Formula, System, Method, Remark, Result
the aqueous cleavage of the Si-O bond of SiF3-OSiH3 (a cluster model of SiO2) by HCl, "3 further explicit waters, etchant at 1 mol/L, its parts already together, associative path", r2SCAN-D4/SMD//B3LYP-D4, this method missed its lab check; the change with temperature is unreliable, "log10 of the Eyring rate per bond in s⁻¹ (80 °C, 1 mol/L of preassociated etchant) -0.3"
water attack on cluster-modeled SnO₂ (Sn(OH)₃-OSn(OH)₃) with Sn-O bond rupture in aqueous solution, "no further explicit waters, etchant at 1 mol/L, hydrolysis", ωB97M-V/C-PCM//B3LYP-D4, "this method missed its lab check; the change with temperature is unreliable; the metal has fewer neighbors than in many solids, so may react far more easily than its film; the metal may hold too few waters; ωB97M-V's barriers on metals are below measured ones; forms with a further bridge, which can be much lower, were left out", "log10 of the Eyring rate per bond in s⁻¹ (80 °C, in pure water) 5.9; log10 of the Eyring rate per bond in s⁻¹ (160 °C, in pure water) 7.1"
aqueous-phase attack of the HF₂⁻ ion that cleaves the Si–N bond of Si(OH)₃-N(SiH₃)₂ (a cluster representing silicon nitride), "3 extra explicit H2O, [etchant] = 1 M, associative pathway", r2SCAN-D4/SMD//B3LYP-D4, this method missed its lab check; the change with temperature is unreliable; ωB97M-V's Si-N barriers are far below those from measured etch rates, "log10 of the Eyring rate per bond in s⁻¹ (80 °C, 1 mol/L of etchant) 3.6"
H₂SO₄-induced Si–O bond scission in Si(OSiH₃)₂(CH₃)–OSiH₃ (low-k OSG cluster model) in water, "microsolvated by 3 additional H2O, c(preassociated etchant) = 1 mol/L, associative path", LC-ωPBE-D3(BJ)/SMD//B3LYP-D4, this method missed its lab check; the change with temperature is unreliable, "log10 of the Eyring rate per bond in s⁻¹ (80 °C, 1 mol/L of preassociated etchant) -1.0; log10 of the Eyring rate per bond in s⁻¹ (160 °C, 1 mol/L of preassociated etchant) -0.2"
Si-O bond breaking by HF(aq) together with H₃O⁺(aq) in a cluster model of HSQ (SiH(OSiH₃)₂-OSiH₃), "microsolvated by 3 additional H2O, c(preassociated etchant) = 1 mol/L, associative path", ωB97M-V/C-PCM//B3LYP-D4, this method missed its lab check; the change with temperature is unreliable, "log10 of the Eyring rate per bond in s⁻¹ (80 °C, 1 mol/L of preassociated etchant) -1.4"
wet-chemical Si-Si bond oxidation by aqueous peracetic acid in a Si(OH)F₂-SiH₃ cluster representing silicon, "3 extra explicit H2O, [etchant] = 1 M, multistep oxidation pathway", r2SCAN-D4/SMD//B3LYP-D4, this method missed its lab check; the change with temperature is unreliable, "log10 of the Eyring rate per bond in s⁻¹ (80 °C, 1 mol/L of etchant) 6.2"
Si–C bond-breaking reaction of Si(OH)₃-CH₂SiH₃ (a cluster modeling SiC or SiCO) with HF₂⁻ in water, "no further explicit waters, etchant at 1 mol/L, associative path", PBE0-D3(BJ)/SMD//B3LYP-D4, "this method missed its lab check; the change with temperature is unreliable; B3LYP-D4 and ωB97M-V disagree, so the saddle may be misplaced; with so few waters the separated reactants lie too high, so the etchant seems too reactive", "log10 of the Eyring rate per bond in s⁻¹ (80 °C, 1 mol/L of etchant) -6.0"
aqueous cleavage of the Si-O bond of SiF2-O in the ring SiF2O(SiH2O)4 (a cluster model of SiO2) by H3PO4, "3 extra explicit H2O, [etchant] = 1 M, associative pathway", LC-ωPBE-D3(BJ)/SMD//B3LYP-D4, this method missed its lab check; the change with temperature is unreliable, "log10 of the Eyring rate per bond in s⁻¹ (80 °C, 1 mol/L of etchant) 4.0; log10 of the Eyring rate per bond in s⁻¹ (160 °C, 1 mol/L of etchant) 3.6"
water attack on cluster-modeled SiCN (Si(CH₃)₃-NHSiH₃) with Si-N bond rupture in aqueous solution, "3 additional explicit water molecules, pure water, direct pathway without an adduct", PBE0-D3(BJ)/SMD//B3LYP-D4, this method missed its lab check; the change with temperature is unreliable; ωB97M-V's Si-N barriers are far below those from measured etch rates, "log10 of the Eyring rate per bond in s⁻¹ (80 °C, in pure water) -6.5; log10 of the Eyring rate per bond in s⁻¹ (160 °C, in pure water) -4.5"
aqueous cleavage of the Si-Si bond of SiH2(OH)-SiH2PH2 (a cluster model of phosphorus-doped silicon) by HF, "3 extra explicit H2O, [etchant] = 1 M, associative pathway", DLPNO-CCSD(T)/CBS//B3LYP-D4 plus ωB97M-V/SMD solvation, this method missed its lab check; the change with temperature is unreliable, "log10 of the Eyring rate per bond in s⁻¹ (80 °C, 1 mol/L of etchant) -2.0"
Si–Ge bond oxidation by aqueous H₂O₂/HF in the Si(GeH₃)(OH)₂-GeH₃ cluster model of SiGe, "+3 explicit H2O, [preassociated etchant] = 1 M, stepwise oxidation", ωB97M-V/C-PCM//B3LYP-D4, this method missed its lab check; the change with temperature is unreliable; ωB97M-V's barriers for Ge and SiGe are far above those from measured etch rates, "log10 of the Eyring rate per bond in s⁻¹ (80 °C, 1 mol/L of preassociated etchant) -1.3"
the aqueous cleavage of the Si-Cl bond of SiCl2(OH)-Cl by water (helped by HF), "3 further explicit waters, etchant at 1 mol/L, associative path", LC-ωPBE-D3(BJ)/SMD//B3LYP-D4, this method missed its lab check; the change with temperature is unreliable, "log10 of the Eyring rate per bond in s⁻¹ (80 °C, 1 mol/L of etchant) 3.5"
Si–O bond scission in Si(CH₃)₃–OH (low-k SiCOH cluster model) by HF together with H₃O⁺ in water, "adduct-free direct pathway, 1 M etchant as a preformed complex, 3 added explicit waters", r2SCAN-D4/SMD//B3LYP-D4, this method missed its lab check; the change with temperature is unreliable, "log10 of the Eyring rate per bond in s⁻¹ (80 °C, 1 mol/L of preassociated etchant) 2.7"
aqueous Ge-Si scission with HF as the etching species (GeH₂(SiH₃)-SiH₃ cluster for SiGe), "3 additional explicit water molecules, 1 M etchant, direct pathway without adduct formation", ωB97M-V/C-PCM//B3LYP-D4, this method missed its lab check; the change with temperature is unreliable; ωB97M-V's barriers for Ge and SiGe are far above those from measured etch rates, "log10 of the Eyring rate per bond in s⁻¹ (80 °C, 1 mol/L of etchant) -15.3"
the aqueous oxidation of the Ge-Si bond of GeH2(SiH3)-SiH3 (a cluster model of SiGe) by H2O2 with F⁻, "3 further explicit waters, etchant at 1 mol/L, its parts already together, multistep oxidation", r2SCAN-D4/SMD//B3LYP-D4, this method missed its lab check; the change with temperature is unreliable; ωB97M-V's barriers for Ge and SiGe are far above those from measured etch rates, "log10 of the Eyring rate per bond in s⁻¹ (80 °C, 1 mol/L of preassociated etchant) 1.4"
wet-etch step in which aqueous HF₂⁻ breaks the Y-O bond of the Y₂O₃ cluster model YF₂(H₂O)-OY(OH)₂(H₂O), "3 additional explicit H₂O, etchant at 1 mol L⁻¹, path starting with binding of the new group at the metal center", PBE0-D3(BJ)/SMD//B3LYP-D4, "this method missed its lab check; the change with temperature is unreliable; rough, as its top isn't a saddle; the metal has fewer neighbors than in many solids, so may react far more easily than its film; the metal may hold too few waters; ωB97M-V's barriers on metals are below measured ones; forms with a further bridge, which can be much lower, were left out", "log10 of the Eyring rate per bond in s⁻¹ (80 °C, 1 mol/L of etchant) 8.2"
F⁻ attack on the germanium model cluster Ge(GeH₃)₂F-GeH₃ with Ge–Ge bond rupture in aqueous solution, "3 extra explicit H2O, [etchant] = 1 M, associative pathway", PBE0-D3(BJ)/SMD//B3LYP-D4, this method missed its lab check; the change with temperature is unreliable; ωB97M-V's barriers for Ge and SiGe are far above those from measured etch rates, "log10 of the Eyring rate per bond in s⁻¹ (80 °C, 1 mol/L of etchant) -8.9"
Si–N bond-breaking reaction between HCl and Si(OH)₃-NHSiH₃ (silicon nitride in the cluster approximation) under aqueous conditions, "microsolvated by 3 additional H2O, c(preassociated etchant) = 1 mol/L, associative path", r2SCAN-D4/SMD//B3LYP-D4, this method missed its lab check; the change with temperature is unreliable; ωB97M-V's Si-N barriers are far below those from measured etch rates, "log10 of the Eyring rate per bond in s⁻¹ (80 °C, 1 mol/L of preassociated etchant) 4.3"
the aqueous cleavage of the Si-N bond of Si(NHSiH3)2F-NHSiH3 (a cluster model of silicon nitride) by two HF, "3 further explicit waters, etchant at 1 mol/L, its parts already together, associative path", LC-ωPBE-D3(BJ)/SMD//B3LYP-D4, this method missed its lab check; the change with temperature is unreliable; ωB97M-V's Si-N barriers are far below those from measured etch rates, "log10 of the Eyring rate per bond in s⁻¹ (80 °C, 1 mol/L of preassociated etchant) 3.9"
Si-H cleavage by HF(aq) in Si(OH)F₂-H, "3 extra explicit H2O, [etchant] = 1 M, associative pathway", PBE0-D3(BJ)/SMD//B3LYP-D4, this method missed its lab check; the change with temperature is unreliable, "log10 of the Eyring rate per bond in s⁻¹ (80 °C, 1 mol/L of etchant) 3.1"
the aqueous cleavage of the Ge-Ge bond of Ge(GeH3)F2-GeH3 (a cluster model of germanium) by water, "3 further explicit waters, in pure water, direct path with no adduct", r2SCAN-D4/SMD//B3LYP-D4, this method missed its lab check; the change with temperature is unreliable; ωB97M-V's barriers for Ge and SiGe are far above those from measured etch rates, "log10 of the Eyring rate per bond in s⁻¹ (80 °C, in pure water) -8.2; log10 of the Eyring rate per bond in s⁻¹ (160 °C, in pure water) -5.9"
the aqueous cleavage of the Hf-N bond of Hf(OH)3-NHHf(OH)3 (a cluster model of the oxidised surface of a nitride of Hf) by H3PO4, "3 further explicit waters, etchant at 1 mol/L, a path on which the metal first binds the new group", LC-ωPBE-D3(BJ)/SMD//B3LYP-D4, "this method missed its lab check; the change with temperature is unreliable; rough, as its top isn't a saddle; the metal has fewer neighbors than in many solids, so may react far more easily than its film; the metal may hold too few waters; ωB97M-V's barriers on metals are below measured ones; forms with a further bridge, which can be much lower, were left out", "log10 of the Eyring rate per bond in s⁻¹ (80 °C, 1 mol/L of etchant) 2.4; log10 of the Eyring rate per bond in s⁻¹ (160 °C, 1 mol/L of etchant) 4.4"
aqueous cleavage of the Si-O bond of Si(OH)3-OSiH3 (a cluster model of SiO2) by water (helped by NH4⁺), "3 extra explicit H2O, [etchant] = 1 M, associative pathway", LC-ωPBE-D3(BJ)/SMD//B3LYP-D4, this method missed its lab check; the change with temperature is unreliable, "log10 of the Eyring rate per bond in s⁻¹ (80 °C, 1 mol/L of etchant) -1.5"
aqueous cleavage of the Sn-O bond of Sn(CH3)(OH)2-OSn(OH)2CH3 (a cluster model of a tin-oxo resist) by HF2⁻, "3 additional explicit H₂O, etchant at 1 mol L⁻¹, path starting with binding of the new group at the metal center", r2SCAN-D4/SMD//B3LYP-D4, "this method missed its lab check; the change with temperature is unreliable; the metal has fewer neighbors than in many solids, so may react far more easily than its film; the metal may hold too few waters; ωB97M-V's barriers on metals are below measured ones; forms with a further bridge, which can be much lower, were left out", "log10 of the Eyring rate per bond in s⁻¹ (80 °C, 1 mol/L of etchant) 8.0"